First-principles data

Cr-Co-Rh compound CrCoRh2 (Pmmm, No. 47) | r2SCAN | Co–Rh nearest-neighbor distance 2.61 angstrom | Cr–Rh nearest-neighbor distance 2.62 angstrom